Simulation summary

Crystal  System  Functional  Remark  Result
In vacancy close to the interface between HfO2 and the In-terminated InAs(001) surface  3.5 Å into the InAs from interface 2, the lower cation-terminated (001) face of InAs against HfO2, at a site bonded to 4 As  hybrid DFT (HSE06)  one site in one model; a metastable level; not converged with the cell's size; this method missed its lab check  energy of the 0/-1 transition level relative to the valence-band edge of InAs 0.18 eV; trap depth below the InAs conduction band edge, 0/-1 transition 0.06 eV; Et − Ev (0/-1), a-HfO2 2.30 eV; trap depth below the conduction band of amorphous HfO2, 0/-1 transition 3.25 eV
near-interface V_O plus H for Al2O3 on In-terminated InAs(001)  0.4 Å into the amorphous Al2O3 from interface 1, the upper cation-terminated (001) face of InAs against Al2O3  hybrid DFT (HSE06)  one site in one model; one charge is only metastable; includes a wider rearrangement of the stack; this method missed its lab check  energy of the +1/0 transition level relative to the valence-band edge of InAs 1.42 eV; energy of the +1/-1 transition level relative to the valence-band edge of InAs 1.23 eV